Simulation summary

RPBE on rescaled PBEsol geometries predicts that adsorbed atomic P on the (111) surface of cubic Cu (copper) (Fm-3m, No. 225) (surface: vicinal (332) (unreconstructed), step: B (close-packed, triangular microfacet), terrace width: 11.7 Å, coverage: 1 P/7.6 Å of step, adsorption site: mid-terrace, coordination: 4 Cu_terrace) (remark: not checked against measurements) has a ΔE vs. lowest-energy terrace site of 0.07 eV.